- dissociation of adsorbed MoO<sub>2</sub>F<sub>2</sub> into adsorbed MoOF<sub>2</sub> and O on Mo(321): harmonic transition-state theory on rev-vdW-DF2 (remark: this method missed its lab check on barriers; it probably has a faster way to split) log10 of the forward rate constant in s⁻¹ (200 °C) 8.9, log10 of the forward rate constant in s⁻¹ (300 °C) 9.7, log10 of the forward rate constant in s⁻¹ (400 °C) 10.2, log10 of the backward rate constant in s⁻¹ (300 °C, per site at unit coverages) 6.8, log10 of the reaction probability per collision from the gas (300 °C) 0.0
- the reaction cyclo[C(CHC)CHCHCHCHCH]* → cyclo[C(CHC)CHCCHCHCH]* + H* on Ru(10-11): harmonic transition-state theory on rev-vdW-DF2 (remark: this method missed its lab check on barriers) log10 of the forward rate constant in s⁻¹ (200 °C) 6.1, log10 of the forward rate constant in s⁻¹ (300 °C) 7.4, log10 of the forward rate constant in s⁻¹ (400 °C) 8.2, log10 of the backward rate constant in s⁻¹ (300 °C, per site at unit coverages) 7.9